[r2SCAN] monoclinic AgAu6Ni2PdSr2 in C2, monoclinic: mean distance from Au to its 6 nearest neighbours = 2.749 Å, mean distance from Ni to its 6 nearest neighbours = 2.697 Å